With DFT (PBEsol), we obtain for tetragonal Hf2Pt2TlSb (I-42d) (remark: doubtful) an electron effective mass of 0.70 m_e.
With HLE17, we obtain for monoclinic ScGe2SbTe5 (Cm) a hole mass (harmonic mean over directions) of 0.330 m_e.
With DFT (r2SCAN), we obtain for CaMgS2 (Cmcm) (remark: doubtful) a hole mass (harmonic mean over directions) of 0.559 m_e.
Calculations on rhombohedral LiMgH3 (R3c) (+0.75% shear, axes [11-20] and [1-100]) with DFT (PBEsol) yield a static dielectric constant of 10.6.
With r2SCAN+D3(BJ)-ATM, we obtain for cubic Ba2NbSnO6 (Fm-3m) a volume of 14.8 Å³/atom.
With DFT (r2SCAN), we obtain for cubic ZrMoW4 (F-43m) a volume of 17.6 Å³/atom.
Calculations on In2AuSn2 (P3m1) with DFT (r2SCAN) yield a resistivity from phonons at 300 K (in the basal plane) of 19.15 μΩ cm, a resistivity from phonons at 300 K (along c) of 21.00 μΩ cm, an electron-phonon coupling constant λ of 0.812 and an electrons' mean free path at 300 K of 6.274 nm.
With HSE06+D3(BJ), we obtain for trigonal Mo3SnS7Te (P3m1) a density of states within about 0.4 eV of the Fermi level of 0.055 states/eV per atom.
With hybrid DFT (HSE06), we obtain for trigonal B4NP3 (P3m1) a computed smallest direct gap of 1.432 eV and a hole mass (harmonic mean over directions) of 0.346 m_e.
Calculations on ZrHfNbN3 (P3m1) with MACE-MPA-0 (machine-learned potential) yield a volume of 11.6 Å³/atom.
With rVV10, we obtain for rhombohedral Pt3Te4Se2 (R3) a volume of 24.9 Å³/atom.
With hybrid DFT (HSE06), we obtain for triclinic BeAg2GeTe3Se (P1) (+1.5% isotropic strain within the (001) plane) a lowest optical phonon at the zone centre (negative if imaginary) of 30.55 cm⁻¹.
With PET-OMat-S (machine-learned potential), we obtain for cubic TaTiMn4 (F-43m) a lowest optical phonon at the zone centre (negative if imaginary) of 130.6 cm⁻¹.
With AM05, we obtain for orthorhombic TaC (Cmcm) a density of states within about 0.2 eV of the Fermi level of 0.272 states/eV per atom and a mean Fermi velocity of 7.087 10⁵ m/s.
With DFT (r2SCAN), we obtain for tetragonal Ca3Hf2O7 (I4/mmm) a lowest optical phonon at the zone centre (negative if imaginary) of -143.6 cm⁻¹.
Calculations on monoclinic Ta5Ni (C2/m) with DFT (r2SCAN) yield a mean distance from the Ni site to its 8 nearest neighbours of 2.759 Å.
Calculations on HfTi4S10 (C2/m) (-0.8% biaxial strain in the (001) plane) with r2SCAN+rVV10 yield an energy relative to the unstrained cell of 0.923 meV/atom and a mean in-plane stress, positive in tension of -0.933 GPa.
Calculations on hexagonal Hf2ScN (P6_3/mmc) with PET-OMAD-S (machine-learned potential) yield a lowest optical phonon at the zone centre (negative if imaginary) of 35.63 cm⁻¹.
With DFT (r2SCAN), we obtain for cubic Ti6In2N (Fm-3m) a computed band gap of 0.00 eV.
With DFT (r2SCAN), we obtain for Cd3Be2Se2Te3 (R3m) a volume of 27.7 Å³/atom.
With HLE17, we obtain for trigonal Zr2SnPtS8 (P3m1) an electron effective mass of 0.76 m_e.
Calculations on trigonal Mn2FeHf3Sb6 (P-31m) with DFT (PBEsol) yield a formation energy of -0.23 eV/atom.
With vdW-DF2, we obtain for orthorhombic PtAsO2F6 (Cmmm) a volume of 14.1 Å³/atom.
Calculations on tetragonal CdSiP2 (I-42d) (under an applied pressure of 1 GPa) with GW (G0W0 from HSE06) yield a computed band gap of 2.02 eV. When CdSiP2 (I-42d) at ambient pressure is measured, the band gap is 2.2 eV.
With LAK, we obtain for Mo3In (Cmmm) (on the lattice of Nb3In) a density of states within about 0.2 eV of the Fermi level of 0.642 states/eV per atom and a mean Fermi velocity of 4.769 10⁵ m/s.
With DFT (PBEsol), we obtain for Pt2Mo-type MoNi2 (Immm) a formation energy of -0.11 eV/atom.
Calculations on trigonal TiSnPtSe6 (P3m1) (+3.6% (0001) biaxial strain, out-of-plane dimension fixed) with rVV10 (remark: without LO-TO splitting) yield a highest zone-center phonon of 225 cm-1.
Calculations on trigonal GaAl2P3 (P3m1) (+1% uniaxial strain parallel to [0001]) with GFN1-xTB (tight binding) yield a volume of 21.9 Å³/atom.
Calculations on rhombohedral ordered In0.2Ga0.8P (R3m) (+1% uniaxial strain parallel to [0001]) with DFT (r2SCAN) yield a static dielectric constant of 11.9.
With PET-OMat-S+D3(BJ) (machine-learned potential), we obtain for rhombohedral CdGa4Bi4Se (R3m) a volume of 31.7 Å³/atom.
Calculations on trigonal YZr2N3 (P-3m1) with DFT (PBEsol) yield a lattice constant a of 3.275 Å, a lattice constant c of 8.064 Å, a density of 6.949 g/cm³ and a mean distance to the nearest neighbour of 2.299 Å.
With DFT (PBEsol), we obtain for NaAgCdS2 (P3m1) a lowest optical phonon at the zone centre (negative if imaginary) of 43.54 cm⁻¹.